Calculated properties

1. fluorite-type PtIn₂, uniaxial strain ∥ [110]: +2.25%, transverse dimensions constant: DFT-PBEsol electronic DOS in a window of about ±0.2 eV centered on the Fermi energy 0.386 states/eV per atom, average vF 11.14 10⁵ m/s, strain energy per atom 5.217 meV atom⁻¹, σ (uniaxial, tension positive) 3.303 GPa
2. VFe (space group Pm-3m): PBEsol+SOC electronic DOS in a window of about ±0.2 eV centered on the Fermi energy 1.352 states/eV per atom, max. atomic spin moment ms 0.906 μB, largest absolute orbital contribution to an atom's magnetic moment 0.014 μB [experimental value: ordered moment = 0.9 μB (for Fe, ordered alloy, sublattice average, slight atomic disorder, neutron diffraction)]
3. 1T-MnSe₂ (space group P-3m1, trigonal), +2.25% equibiaxial strain in (0001), other strain components zero: r2SCAN+rVV10 electronic DOS in a window of about ±0.2 eV centered on the Fermi energy 0.263 states/eV per atom, average vF 4.421 10⁵ m/s, spin polarization near the Fermi level 77.87 %, max. atomic spin moment ms 3.520 μB, strain energy per atom 8.509 meV atom⁻¹, average in-plane stress (σxx + σyy)/2 (tensile > 0) 2.775 GPa [experimental value: unstrained MnSe2 (cubic, Pa-3): ordered moment = 5 μB (for Mn, 4.2 K)]
4. cubic CdCoNiPb (space group F-43m, cubic), keeping the CdRhNiPb lattice: LAK electronic DOS in a window of about ±0.2 eV centered on the Fermi energy 0.353 states/eV per atom, average vF 6.761 10⁵ m/s, spin polarization near the Fermi level -13.70 %, max. atomic spin moment ms 1.864 μB